Compound; Space group; Method; Remark; Highest-frequency Γ mode without LO–TO splitting [cm^-1]
WMo2Ta; P4/mmm; DFT (PBEsol); without LO-TO splitting; 264